{"formula": "CrAu₅As", "sg": "P4/mmm", "xc": "PET-OMat-S (machine-learned potential)", "remark": "not the ground state", "shear modulus (Hill average) [GPa]": 18.30, "Young's modulus (Hill average) [GPa]": 51.89, "elastic constant C11 [GPa]": 127.4, "elastic constant C12 [GPa]": 90.26, "elastic constant C13 [GPa]": 98.31, "elastic constant C33 [GPa]": 119.0}
{"formula": "Li₂CdSiS₂Se₂", "sg": "Fmm2", "xc": "r2SCAN meta-GGA", "volume [Å³ per atom]": 22}